Q: What does PET-MAD-S 1.6+D3(BJ) (machine-learned potential) give for Li₂CaSiO₄(1 0 0) (I4̄2m, no. 121) (5.0 Å thick film)?
A: The surface formation energy is 1.3 J/m^2.

Q: What does PW91 give for ferroelectric LiNbO₃?
A: The G_VRH is 41.91 GPa, the Hill-averaged Young's modulus is 110.5 GPa, the C11 is 178.2 GPa, the C12 is 61.04 GPa, the C13 is 58.34 GPa and the C33 is 205.1 GPa.
In the lab, LiNbO3 (R3c) shows a shear modulus of 68 GPa, a Young's modulus of 170 GPa, a C11 of 200 GPa (trigonal, single crystal, 298 K, adiabatic), a C12 of 53 GPa (single crystal), a C13 of 75.2 GPa (single crystal, constant electric field) and a C33 of 245 GPa (trigonal, single crystal, 298 K).

Task: estimate the PBEsol result for Si₃C(112̄0) (R3m, no. 160) (5.1 Å thick film).
Answer: workfunction 5.0 eV

Q: What does HSE06@PBE give for Rb on the K site in AgK₂LiS₂ (P-4m2, #115) (sublattice concentration 1/8)?
A: The computed largest energy gap near the Fermi level is 2.410 eV and the computed occupied-unoccupied gap is 2.410 eV.

Q: What does r2SCAN give for AgTe₂Se (I4/mmm, no. 139) (remark: doubtful: it includes the strain energy of another functional's geometry)?
A: The enthalpy of formation is 0.0 eV/atom.

Q: What does LDA give for a sheet of Ge2Al2S5 (P-3m1) (2 layers) (remark: doubtful: the average over energy may be far from the value at the Fermi level itself, and can even change the other way)?
A: The density of states within about 0.2 eV of the Fermi energy is 0.042 states/eV per atom.

Q: What does PBEsol give for neutral Zn on the Al site (Zn_Al) in ZnInAlO₄ (Imma, no. 74) (cell size N_atoms = 28) (remark: doubtful: the moment doesn't fit the electron count, so bands are partly filled on this k-mesh)?
A: The net magnetic moment of the simulation cell (spin only) is 0.835 μ_B and the largest local spin magnetic moment μ_spin is 0.080 μ_B.

Q: What does PBE give for a neutral V-on-Hf antisite (site 2 of 2) in Hf2TiVO8 (Pm) (24-atom cell)?
A: The mean outward NN displacement Δr around the defect is -0.114 angstrom and the maximum host-atom displacement is 0.191 angstrom.

Q: What does HSE06@PBE give for the (010) surface of HfO2 (P21212) (5.1 Å film)?
A: The VBM depth below vacuum is 5.2 eV.

Q: What does r2SCAN give for Si6C5Ge (Pmm2)?
A: The a is 3.124 angstrom, the cell parameter along the b axis is 9.858 angstrom and the lattice constant c is 4.531 angstrom.

Q: What does optB88-vdW give for an As dopant on a Ge site (As_Ge) (site 2 of 5) in SnGe (Imm2, no. 44) (x_As = 20%)?
A: The density of states within about 0.4 eV of the Fermi energy is 0.280 states/eV per atom.

Q: What does PBEsol give for YSc₄N₅ (I4/mmm, no. 139)?
A: The density of states within about 0.2 eV of the Fermi energy is 0.028 states/eV per atom.

Task: estimate the PBEsol result for NbP (I4₁md, no. 109).
Answer: a 3.319 angstrom, lattice constant c 11.28 angstrom, density 6.621 g/cm³, mean NN distance 2.517 angstrom and minimum distance between any two atoms 2.517 angstrom
Experimentally, NbP (I41md) has a = 3.334, c = 11.378 Å (β, NbAs type) and a density of 6.5 g/cm³ (tetragonal, 298 K).

Task: estimate the PBE result for alpha-Ta₂C(101̄0) (P3̄m1, no. 164) (8.1 Å thick film).
Answer: mean NN distance 2.152 angstrom, film thickness measured between the outermost atomic centers 6.757 angstrom and minimum distance between any two atoms 2.104 angstrom

Q: What does MACE-MPA-0 (machine-learned potential) give for In₂GaAl₂As₅(112̄0) (R3m, no. 160) (6.2 Å thick film)?
A: The surface formation energy is 0.5 J/m^2.

Q: What does PBEsol give for RuCoNi (P2₁/m, no. 11)?
A: The density of states within about 0.2 eV of the Fermi energy is 1.443 states/eV per atom, the spin polarization near the Fermi level is -16.43 % and the largest local spin magnetic moment μ_spin is 1.054 μ_B.